DFT results

SrTaO₂N in C222₁ by r²SCAN => E_f -2.68 eV per atom
FrUCl5 in C2/m by r²SCAN+U => E_f -2.18 eV per atom
MgPtAl in P6̄2m by r²SCAN => E_f -0.89 eV per atom
Sr3TcO6 in P21/c by r²SCAN => E_f -2.57 eV per atom
Li₃CeTe₃ in R3̄ by r²SCAN+rVV10 => E_f -1.35 eV per atom
FePO4 in C2221 by r²SCAN+U => E_f -2.17 eV per atom [observed: FePO4 (heterosite, Pnma): formation enthalpy = -299.6 kcal/mol]
Zr₈Rh₃Ag in P4/mmm by r²SCAN => E_f -0.47 eV per atom
NiH₃IO₆·6H₂O in Pc by r²SCAN+rVV10 => E_f -0.97 eV per atom
Li₃Tl₃VCl₈ in R3̄m by r²SCAN+U+rVV10 => E_f -1.57 eV per atom
Cs₂KTlBr₆ in Fm3̄m by r²SCAN+rVV10 => E_f -1.47 eV per atom
TiNb₂P in Cmcm by r²SCAN => E_f -0.77 eV per atom
Na₄U₃ZrN₈ in R3̄m by r²SCAN => E_f -1.28 eV per atom
Ag₂Au₃Al in Cmmm by r²SCAN => E_f -0.18 eV per atom
LiAuF4 in C2/c by r²SCAN => E_f -1.92 eV per atom
SrSc₂Pt₃ in P4/mmm by r²SCAN => E_f -1.15 eV per atom
BaRhV₂O₈ in P3̄ by r²SCAN => E_f -2.31 eV per atom
HfTiS₄ in C2/m by r²SCAN+rVV10 => E_f -1.64 eV per atom
YAgP2 in P4/nmm by r²SCAN => E_f -0.82 eV per atom
Sr₂PdIn₂Sn₄ in I4/mmm by r²SCAN => E_f -0.46 eV per atom
HfIr₄Zn₂Sn in P4/mmm by r²SCAN => E_f -0.52 eV per atom
Ni₆SiS₂ in I4mm by r²SCAN => E_f -0.40 eV per atom
TlMgVCl₆ in C2/c by r²SCAN+U+rVV10 => E_f -1.63 eV per atom
RbV₃O₈ in P2₁/m by r²SCAN => E_f -2.53 eV per atom
K₂MnGeF₆ in R3̄ by r²SCAN+U => E_f -2.72 eV per atom